Within r2SCAN meta-GGA, NiAl (Pm-3m) (in tension along [100], other stresses relaxed) (remark: past the first instability in r2SCAN) is found to have a d(Ni–Ni) (most elongated Ni–Ni bond, tensile strain ε = 40%) of 4.005 angstrom, a d(Ni–Ni) (most elongated Ni–Ni bond, tensile strain ε = 42.5%) of 4.076 angstrom, a d(Ni–Ni) (most elongated Ni–Ni bond, tensile strain ε = 45%) of 4.148 angstrom, a d(Ni–Ni) (most elongated Ni–Ni bond, tensile strain ε = 47.5%) of 4.219 angstrom, a d(Ni–Ni) (most elongated Ni–Ni bond, tensile strain ε = 50%) of 4.291 angstrom and a d(Ni–Ni) (most elongated Ni–Ni bond, tensile strain ε = 52.5%) of 4.362 angstrom.